rock-salt CaSe [Fm-3m] by LDA => hole effective mass (harmonic mean over directions) 0.362 m_e
3R-NbSe₂, ε_biax = -3% in the (0001) plane by PBE+D3(BJ) => DOS within ~0.2 eV of EF 0.819 states/eV per atom, average Fermi velocity 2.660 10⁵ m/s, energy relative to the unstrained structure 24.65 meV atom⁻¹, average in-plane stress (tensile positive) -6.341 GPa
HfN [P6₃/mmc, no. 194], ε_biax = -3% in the (0001) plane by GGA-PBE (remark: doubtful) => average Fermi velocity 5.240 10⁵ m/s
ordered Sn₀.₂₅Si₀.₂₅Ge₀.₅ [Pmm2, no. 25], under an applied pressure of 4 GPa by PET-MAD-S 1.6 (machine-learned potential) => frequency of the lowest Γ-point optical mode (negative values denote imaginary frequencies) 67.66 1/cm
In₂CN [R3̄m, no. 166] by LDA => Debye temperature from elastic constants 443.9 K
SnMg₆S₄Te₃ [Immm, no. 71], ε_biax = +0.5% in the (001) plane by PBE+D3(BJ) => theoretical band gap 0.00 eV
ordered Mg₂Ge₀.₅Si₀.₅O₄ [F4̄3m, no. 216], with the lattice vectors of Mg₄SnSiO₈ by r²SCAN => Voigt–Reuss–Hill shear modulus 100.3 GPa, Young's modulus (Voigt–Reuss–Hill average) 241.2 GPa, stiffness matrix element C11 237.9 GPa, stiffness matrix element C12 83.51 GPa, stiffness matrix element C44 119.5 GPa
Sn₂NiCu₂Ag₃ [Amm2, no. 38], (010) biaxial strain, ε∥ = -2.25%, ε⊥ = 0 by optB88-vdW => theoretical band gap 0.00 eV
W₇Ru [Im3̄m, no. 229] by GGA-PBE => volume 15.9 Å³ per atom
CuPbK₂Cl₆ [Fm3̄m, no. 225] by SevenNet-0 (machine-learned potential) (remark: without LO-TO splitting) => highest Γ-point phonon frequency 242 1/cm
Mo₂Ta₂O₁₁ [R3̄m, no. 166], under uniaxial strain of +2.25% in the [112̄0] direction by PET-OMat-S+D3(BJ) (machine-learned potential) => volume 15.7 Å³ per atom
In2GaPAs2 [P3m1] by HSEsol => theoretical direct band gap 0.158 eV
VS₂ [Pbcn, no. 60] by r²SCAN => DOS within ~0.4 eV of EF 0.619 states/eV per atom
B2 AlRu [Pm3̄m, no. 221], ε_biax = +1% in the (111) plane by rev-vdW-DF2 => DOS within ~0.2 eV of EF 0.817 states/eV per atom, average Fermi velocity 5.431 10⁵ m/s, energy relative to the unstrained structure 3.450 meV atom⁻¹, average in-plane stress (tensile positive) 3.968 GPa
ordered In₀.₂₅Ga₀.₇₅Sb [P3m1, no. 156], (0001) biaxial strain, ε∥ = +3%, ε⊥ = 0 by PET-OMat-S (machine-learned potential) => energy relative to the unstrained structure 16.61 meV atom⁻¹, average in-plane stress (tensile positive) 2.608 GPa
ZrTiN2 [P4/mmm], +3% uniaxial strain along [001] by PET-MAD-S 1.6 (machine-learned potential) (remark: without LO-TO splitting) => highest Γ-point phonon frequency 546 1/cm
AlGaO₃ [I4/mcm, no. 140] by r²SCAN => theoretical density 5.134 g/cm³, average nearest-neighbor distance 1.877 Å, a 5.279 Å, lattice parameter c 6.717 Å, avg. NN distance at the Ga site (4 neighbors) 2.064 Å
Ni₃PtFe₄ [Cmmm, no. 65], under uniaxial strain of +1% in the [010] direction by MACE-MPA-0 (machine-learned potential) => energy relative to the unstrained structure 0.677 meV atom⁻¹, uniaxial stress σ (positive in tension) 1.797 GPa
Zr₂HfN₃ [P2/m, no. 10], ε_biax = +0.75% in the (001) plane by GGA-PBE => longest N bond length in the first coordination shell 2.335 Å, perpendicular strain ε⊥ along the (001) normal -0.625 %
CuAl [P4/mmm, no. 123] by SevenNet-l3i5 (machine-learned potential) (remark: doubtful: it relaxed to a cell whose proportions differ from the given one's by over 8%) => B0 114 GPa
Au₇Mo [Im3̄m, no. 229] by revPBE => enthalpy of formation 0.26 eV/atom
NbCrS₄ [Cmmm, no. 65], magnetic moments reversed on every other (010) plane by GGA-PBEsol => DOS within ~0.4 eV of EF 0.515 states/eV per atom, highest spin moment of any atom 2.110 μB, energy relative to the FM-initialized state -32.82 meV per Cr atom
Cu2InAlO4 [P-3m1], -0.8% biaxial strain in the (0001) plane by GGA-PBEsol => energy relative to the unstrained structure 1.291 meV atom⁻¹, average in-plane stress (tensile positive) -1.911 GPa
Hf₃Ge₃N₈ [P6̄, no. 174] by HSE06@PBE => theoretical band gap 2.87 eV
PbVAs₂Cl₂ [P2/m, no. 10], under an applied pressure of 0.5 GPa by rVV10 => net magnetization 0.16 μB/atom
AlInO₃ [R3m, no. 160], under uniaxial strain of -0.8% in the [0001] direction by GGA-PBE => energy relative to the unstrained structure 0.582 meV atom⁻¹, uniaxial stress σ (positive in tension) -1.872 GPa
W₂Nb [Fmmm, no. 69] by GGA-PBEsol => volume 16.2 Å³ per atom
Sn₂CuAu [Pmma, no. 51], [100]–[001] shear strain: +1.5% by GGA-PBEsol => average nearest-neighbor distance 2.668 Å, min. Au–1NN distance 2.664 Å, longest Au bond length in the first coordination shell 2.924 Å
AlNb₃C₂ [P6₃/mmc, no. 194], ε_biax = +2% in the (0001) plane by r²SCAN+D3(BJ) => theoretical band gap 0.00 eV
CrSb [P6₃/mmc, no. 194], with the lattice vectors of CrAs by LDA => net magnetization 0.88 μB/atom
TaHf₂CN₂ [Pm, no. 6], with the lattice vectors of Hf₂ZrCN₂ by GGA-PBEsol => DOS within ~0.4 eV of EF 0.291 states/eV per atom
PtCoMn₂ [P4/mmm, no. 123], with the lattice vectors of Mn₂CoNi by r²SCAN => net magnetization 2.25 μB/atom